Simulation summary

* one CO2 molecule on free-standing monolayer h-BN with a ten-atom hole (two fused rings) whose 8 rim atoms each carry one H, the relaxed defect's two sides differ, and one is called the upper: HSE06-D3(BJ) on r2SCAN+rVV10 geometries (remark: r2SCAN+rVV10 missed its lab check on the few such cases measured; partly strain, at r2SCAN+rVV10's lattice constant) saddle-point energy for passage through the sheet, referenced to the gas phase 0.178 eV, barrier to pass through the sheet from its physisorption well on the upper side 0.352 eV
* one NH3 molecule on free-standing graphene with a six-atom hole (one ring) whose 6 rim atoms each carry one H: RPBE-D3(0) on r2SCAN+rVV10 geometries (remark: r2SCAN+rVV10 missed its lab check on the few such cases measured; partly strain, at r2SCAN+rVV10's lattice constant) saddle-point energy for passage through the sheet, referenced to the gas phase 1.61 eV, activation energy for permeation from the physisorbed state 1.98 eV